DFT results

Crystal  Symmetry  Case  Theory  Remark  Result
rhombohedral Cd₂MgTe₄Zn  R3m  Sb substituting for Te (SbTe) (next to 1 Cd and 3 Zn), 1 out of 16  LDA  doubtful: it includes the strain energy of another functional's geometry  substitution energy 1.45 eV
Sn2GeSi  P21/m  (001) surface, 7.0 Å film, hydrogen-capped  PBEsol+D3(BJ)  -  electron affinity 3.79 eV